DFT results

## MnSb (manganese antimonide) (P63/mmc, #194), (10-10) surface plane, 13.8 Å slab
DFT-r2SCAN results
density of states within about 0.2 eV of the Fermi energy: 0.387 states/eV per atom
electron spin polarization in an energy window around EF: -2.86 %
maximum spin magnetic moment on a single atom: 3.702 μ_B

## ordered PtGe0.5Si0.5(100) (Pmn21, #31), 7.3 Å slab
DFT-PBEsol results
average distance from each atom to its closest neighbor: 2.401 angstrom
film thickness (nucleus to nucleus): 5.832 angstrom
min. internuclear distance: 2.338 angstrom